First-principles data

At the r2SCAN-L level, hexagonal Ba2AuCuP2 (space group P-6m2) shows a ΔEf of -0.9 eV per atom.
According to r²SCAN, AlB6N4P3 (space group R3m) (+1.5% biaxial strain in the (0001) plane) has a V/N of 9 A^3/atom.
At the WC level, tetragonal Rb2VF4 (space group I4/mmm) (+1% equibiaxial strain in (001)) shows a calculated band gap Eg of 1.1 eV.
According to PBEsol, HZnOF (space group Pnma) has a frequency of the lowest Γ-point optical mode (negative values denote imaginary frequencies) of 64.35 cm^-1.